{"formula": "GaO3Sc", "sg": "P63cm, #185", "case": "wavelength: 193, thickness: 2000, diameter: 50, bias: 3, gap: G0W0, bands: semilocal", "xc": "G0W0@r2SCAN, with r2SCAN's spin-orbit correction", "calculated band gap in the photodiode [eV]": 5.52}